First-principles data

| compound | symmetry | method | remark | excess enthalpy over a mechanical mixture of Fm-3m InN and Fm-3m InAs [meV per atom] |
|---|---|---|---|---|
| In₄AsN₃ | Pm-3m, no. 221 | rev-vdW-DF2 | doubtful: the cell and its end members may not have kept one structure | 390.2 |